Calculated properties

Calculations on TaWMoAs2P in Cm with DFT (PBEsol) (remark: doubtful: it includes the strain energy of another functional's geometry) yield an energy of mixing from TaWMoP3 and TaWMoAs3 in the Amm2 structure of 18.36 meV/atom.